pristine TiN(100), reaction C7H5O2* → C7H5O* + O* at a full inhibitor layer of benzoic acid (bound by PhCOOH → C7H5O2* + ½ H2; 5.6 per nm²), 1.78 nm² cell; rev-vdW-DF2//r2SCAN+rVV10 (remark: r2SCAN+rVV10 missed its lab check on layers' densities and losses); activation energy (E_act): 2.77 eV
chlorinated monoclinic HfO2(-111), with 2.3 terminal Cl and 6.9 bridging Cl per nm², reaction Cl* + Hf(MeCp)2Me(OMe) → Me* + Hf(MeCp)2Cl(OMe) (Hf(MeCp)2Me(OMe) = methoxo(methyl)bis(methylcyclopentadienyl)hafnium), 1.31 nm² cell; r2SCAN+rVV10 (remark: this method missed its lab check on barriers; includes the strain of a crowded layer); reaction barrier from the adsorbed state: 1.71 eV; transition-state energy referenced to the reactants at infinite separation: 0.95 eV